tetragonal Co2Ni3Ag (P4/mmm), (001) plane strained biaxially by +0.75%; DFT-PBEsol; volume: 11.5 Å³/atom
Ga5PSb4 (Cm); PET-OMAD-S (machine-learned potential) (remark: without LO-TO splitting); maximum zone-center phonon frequency (no LO-TO splitting): 331 cm⁻¹
orthorhombic Li2MgCdBiSb (Pmm2); DFT-HSE06; lowest zone-center optical phonon frequency (negative if imaginary): 49.71 cm⁻¹
rhombohedral ZnSiS3 (R-3); DFT-PBEsol; volume: 17.8 Å³/atom